Simulation summary

crystal	symmetry	method	theoretical E_g (direct) [eV]
ordered W0.25Mo0.75Te2	Pmm2, #25	optB88-vdW	0.833